* monoclinic ordered MoTe1.5S0.5 (Cm): HSE06 (remark: doubtful: it includes the strain energy of another functional's geometry) energy of mixing from MoS2 and MoTe2 in the R3m structure 13.41 meV/atom
* monoclinic Mn2ZnGa9 (Cm), near configuration: HSE06 (remark: doubtful: it includes the strain energy of another functional's geometry) interaction energy of the pair (negative for attraction) -0.011 eV
* trigonal AlGa2B3N6 (P31m): LAK hole mass (harmonic mean over directions) 0.750 m_e, energy of mixing from AlBN2 and GaBN2 in the P3m1 structure -0.718 meV/atom
* Hf2CoAl8 (Cmmm), Sn substituting for Al (site 1 of 3), 1 in 24: r2SCAN lattice constant a 5.785 Å, lattice constant b 5.795 Å, lattice constant c 10.73 Å, mean distance from the doped site to its 12 nearest neighbours 2.942 Å, change in volume per atom 1.476 %
* tetragonal MgRuCo2C (P4/mmm): r2SCAN density of states within about 0.4 eV of the Fermi level 0.701 states/eV per atom, spin polarisation near the Fermi level -62.32 %, largest spin moment on one atom 1.169 μB
* LaTlI, Ra substituting for La in a sheet, 1 in 8: PBEsol (remark: doubtful: the moment doesn't fit the electron count, so bands are partly filled on this k-mesh) net spin moment of the cell 0.552 μB, largest spin moment on one atom 0.031 μB
* InGa5P6 (Pmm2), neutral P vacancy (site 1 of 4), 24-atom cell, from the pure elements: PBEsol (remark: doubtful) formation energy 3.4 eV
* rhombohedral AcFBrI (R3m), free-standing 2D crystal, N = 3 layers: LDA (VWN) mean electron effective mass 0.51 m_e
* tetragonal Zr2AgAl (I4/mmm), (100) surface plane, thickness t = 4.3 Å: mBEEF computed band gap 0.0 eV
* orthorhombic YMn2PN (Cmcm), (100) surface plane, thickness t = 7.1 Å: HSE06 work function 3.3 eV
* tetragonal ScZrAuZn (P4mm), zirconium-site yttrium (YZr), site fraction 1/8: PBEsol density of states within about 0.4 eV of the Fermi level 0.861 states/eV per atom
* YSc2Te4 (C2/m): LDA (remark: doubtful: it includes the strain energy of another functional's geometry) formation energy -1.4 eV/atom